| compound | symmetry | case | method | remark | highest optical phonon frequency at Γ [1/cm] |
|---|---|---|---|---|---|
| tetragonal VTiSi | P4/nmm | +2% [100] uniaxial strain | r2SCAN | without LO-TO splitting | 413 |
| Cd5SSeTe3 | R3m | - | HSE06 | without LO-TO splitting | 271 |